MACE-MPA-0 (machine-learned potential) predicts that MgCdAlGa₃O₈ (space group No. 160) has a mean atomic volume of 11 Å3/atom.

DFT-PBE gives ScHf₃ (space group No. 194) a mean atomic volume of 23 Å3/atom.